chalcopyrite cadmium tin phosphide (I-42d, #122), +3.6% shear strain between [110] and [001] by PET-OMat-S (machine-learned potential) -> energy relative to the unstrained cell 4.370 meV/atom, shear stress 1.477 GPa
Zr₄SiC₅ (R3m, #160) by rev-vdW-DF2 -> volume 15.0 Å³ per atom
NaAu₃ZrTe₄ (P-42m, #111) by HSE06 (remark: doubtful: it includes the strain energy of another functional's geometry) -> energy relative to the P-43m order 130.5 meV/atom
Ca3AlO4F (I4/mcm) by PBEsol -> volume 12.0 Å³ per atom
ordered W₀.₅Mo₀.₅Se₀.₂₅Te₁.₇₅ (P3m1, #156), -1% uniaxial strain along [1-100] by GLLB-SC (remark: doubtful) -> hole mass (harmonic mean over directions) 1.841 m_e
Fe₅CoPd₆ (Immm, #71) by EAM (force field) -> bulk modulus 179 GPa
SbS₂H (R3m, #160) by HSE06+D3(BJ) -> density of states within about 0.2 eV of the Fermi level 0.497 states/eV per atom, mean Fermi velocity 5.024 10⁵ m/s
Nb₄W₂Mo₃ (P-3m1, #164) by BEEF-vdW (remark: doubtful) -> density of states within about 0.2 eV of the Fermi level 0.589 states/eV per atom
YPd₅Se (P4/mmm, #123), +1.5% uniaxial strain along [001] by PBEsol -> density of states within about 0.2 eV of the Fermi level 0.447 states/eV per atom, energy relative to the unstrained cell 0.822 meV/atom, uniaxial stress, positive in tension 1.293 GPa
GdVO4 (I41/amd), +1.5% uniaxial strain along [110] by r2SCAN -> mean electron effective mass 1.09 electron masses
rutile VO2 (P42/mnm), spins 90° spiral by WC -> net magnetic moment 0.00 μB per atom
Hf₂Co (I4/mcm, #140) by r2SCAN -> bulk modulus 141 GPa
Ag₃AuS₂ (R32, #155) by MACE-MPA-0 (machine-learned potential) -> bulk modulus 34 GPa
Zr₂TiAg₃ (P4/mmm, #123) by PBEsol -> formation energy -0.03 eV per atom
Ba2Ag6In (P-3m1) by WC -> density of states within about 0.2 eV of the Fermi level 0.468 states/eV per atom
BaAg₂GeSi (I4mm, #107) by HSE06 (remark: doubtful: it includes the strain energy of another functional's geometry) -> formation energy -0.28 eV per atom